Computed values

Formula & System & Functional & Remark & Interatomic distance between bonded Ru and O atoms [Å] & Minimum Ru–Ru bond length [Å] & Longest Ru–Ru bond length [Å] & Length of the Ru-Ti bond to the adsorbed species [Å] \\
\hline
(2×2)-O/Ru(0001) (0.25 ML, hcp hollow) & surface Ru atom (bonded to O and 9 Ru, and to Ti of the adsorbate; 1.2 Å below the adsorbate-free surface's top heavy atom) beside intact adsorbed TiBr4, surface coverage 0.99 nm⁻² & r²SCAN+rVV10 & partly dissociated, with a bond stretched by over 18%; at best metastable, as a reacted form is lower; a bond of the surface opens & 2.18 & 2.54 & 2.76 & 2.63 \\